First-principles data

PET-MAD-S 1.6+D3(BJ) (machine-learned potential) predicts that In4Te2SeS in R3m (remark: without LO-TO splitting) has an ω_max(Γ) of 249 cm^-1.

GFN1-xTB (tight binding) predicts that TiO in P-62m (+3% biaxial strain in the (0001) plane) (remark: without LO-TO splitting) has an ω_max(Γ) of 427 cm^-1.

PET-OMAD-S (machine-learned potential) predicts that MgYAu2Zn2 in P-3m1 (remark: without LO-TO splitting) has an ω_max(Γ) of 243 cm^-1.

optPBE-vdW predicts that CsCuSe in Cmcm (+1.2% uniaxial strain along [100]) (remark: without LO-TO splitting) has an ω_max(Γ) of 311 cm^-1.

PET-OMAD-S+D3(BJ) (machine-learned potential) predicts that Li2TiI6 in R-3 (with the lattice vectors of Li2HfI6) (remark: without LO-TO splitting) has an ω_max(Γ) of 287 cm^-1.

MEAM (force field) predicts that L12-ordered Pt3Ni (under +6.75% shear between [110] and [001]) (remark: without LO-TO splitting) has an ω_max(Γ) of 226 cm^-1.

HSE12s gives Ta2Pt in I4/mmm (remark: without LO-TO splitting) an ω_max(Γ) of 179 cm^-1.

r²SCAN gives CdY2Ag in P4/mmm (+1.2% equibiaxial strain in (001)) (remark: without LO-TO splitting) an ω_max(Γ) of 146 cm^-1.

r2SCAN+D3(BJ)-ATM predicts that Cs2TaOI4Br in I4mm (remark: without LO-TO splitting) has an ω_max(Γ) of 944 cm^-1.

HSE06 gives Na2YBiSe4 in P2/m (remark: without LO-TO splitting) an ω_max(Γ) of 204 cm^-1.

PET-OMAD-S (machine-learned potential) predicts that Sr2BiI in R-3m (remark: without LO-TO splitting) has an ω_max(Γ) of 124 cm^-1.

PET-MAD-S 1.6 (machine-learned potential) gives Sn2PbSSeTe in I4mm (remark: without LO-TO splitting) an ω_max(Γ) of 173 cm^-1.